Simulation summary

Pb3ZrTi2O9 [Cmm2] by PBE -> E_f -2.38 eV/atom
tetragonal Ta5Si3, started as Fmmm by PBEsol -> E_f -0.67 eV/atom [measured: formation enthalpy = -334.7 kJ/mol (298 K)]
Hg2Cr2OF6 [I41/amd] by PBE+U -> E_f -2.21 eV/atom
IrRh2NiAl4 [Pmm2] by PBE (remark: doubtful: it includes the strain energy of another functional's geometry) -> E_f -0.89 eV/atom
AuSbTeSe [R3m] by PBE (remark: doubtful: it includes the strain energy of another functional's geometry) -> E_f -0.05 eV/atom
Ta2InC [P63/mmc] by PBEsol (remark: doubtful: it includes the strain energy of another functional's geometry) -> E_f -0.46 eV/atom
ZrRuN2 [P-3m1] by PBE -> E_f -0.34 eV/atom
NbSiCSn [P3m1] by PBE -> E_f 0.75 eV/atom
Sn4Se5Te3 [P3m1] by PBE+D3(BJ) -> E_f -0.13 eV/atom
NaAsNI [R3m] by PBEsol -> E_f -0.03 eV/atom
In5PAs4 [Cm] by PBEsol -> E_f -0.20 eV/atom
Ti5TaO10 [Amm2] by r²SCAN -> E_f -3.07 eV/atom